tetragonal Mn₂CoMg₂LiO₈ (P4₃2₁2) by r2SCAN+U → elastic shear modulus 70 GPa, modulus of elasticity 184 GPa